Simulation summary

At the LAK on r²SCAN geometries level, a Zn atom (neighbours O at 1.90, 1.91, 1.99 and 2.22 Å; nearest metal Zn at 2.68 Å; 2.7 Å from the defect) at an O vacancy (charge +2; the missing O was bonded to 2 Ga and 1 Zn; nearest metals Ga at 2.1 Å, Ga at 2.7 Å, Zn at 2.7 Å, Ga at 3.4 Å and Zn at 3.9 Å) in amorphous InGaZnO4 (cooled at 270 K/ps) (remark: such values missed their lab check; a learned potential made the glass) shows a C_Q(⁶⁷Zn) of 38.5 MHz and a quadrupolar asymmetry parameter ηQ of 0.81.